Ti2CuAl (Pmmm, #47) by BEEF-vdW => average volume per atom 15.3 Å3/atom
Rh2CuZn3 (Cmmm, #65) by SevenNet-l3i5 (machine-learned potential) => bulk elastic modulus 150 GPa
Fr6S2IBr (P-6m2, #187) by HSE => calculated energy band gap 2.29 eV
Zr2CN (Pmmn, #59) by HSE => calculated energy band gap 0.00 eV